Calculated properties

| compound | space group | functional | theoretical bandgap [eV] | expt. |
|---|---|---|---|---|
| Sr$_{3}$HgHf$_{2}$Zr$_{2}$O$_{12}$ | R$\bar{3}$, No. 148 | r2SCAN | 2.39 | - |
| W13Mo3 | Amm2 | r2SCAN | 0.00 | - |
| MgAlF$_{5}$ | C2/c, No. 15 | DD-r2SCANH | 13.74 | - |
| PtS | P4$_{2}$/mmc, No. 131 | HSE06 | 1.71 | optical gap 0.8 eV (298 K) |
| Na2Cd3SnO6 | Fddd | r2SCAN | 1.08 | - |
| Be3Si6H8F6 | C2 | HSE06 | 3.23 | - |
| PHF$_{4}$ | Cmcm, No. 63 | HSE06 | 9.61 | - |
| Ba2LaGaO5 | P21/c | HSE06 | 5.31 | - |
| Zn$_{2}$SnP$_{2}$Te | I$\bar{4}$m2, No. 119 | HSE06 | 1.32 | - |
| Mo$_{2}$SiSe$_{2}$S$_{4}$ | Pc, No. 7 | G0W0 with spin-orbit coupling | 2.00 | - |
| Sr$_{3}$AuSi$_{3}$ | C2/m, No. 12 | revTPSS | 0.00 | - |
| wurtzite AlSb | - | r2SCAN+rVV10 | 1.39 | AlSb (zincblende, F-43m): band gap 1.6 eV (0 K) |